DFT results

Formula	Space group	Functional	Result
AgPt$_{3}$La$_{4}$	Pmm2, orthorhombic	r²SCAN	plasma energy 4.47 eV; v$_{F}$,rms 5.06 ×10⁵ m/s; resistivity–mean free path product (ρλ) 13.1 ×10⁻¹⁶ Ω m²; ħω_p,min 3.56 eV; ħω_p (max) 5.30 eV; figure of merit ρλ along the optimal transport axis 9.41 ×10⁻¹⁶ Ω m²
Ti3FeRh2	Cmmm	r²SCAN	Ti 3d partial density of states at the Fermi level per eV per Ti atom 0.83; Fe 3d partial density of states at the Fermi level per eV per Fe atom 0.47; Rh 4d partial density of states at the Fermi level per eV per Rh atom 0.42